PBEsol gives the band of the Ru-C stretch of CH3 bonded to Ru (one mode per cell) at the reacting site after the step Pt(MeCp)Me3 → Pt(MeCp)Me2* + Me* on Ru(0001), with a quarter layer of O in hcp hollows (2×2) (1.0 nm² cell) (remark: not checked against measurements; the product may have lower forms) an infrared intensity (per cell, field normal to the surface) of 0.6 km/mol.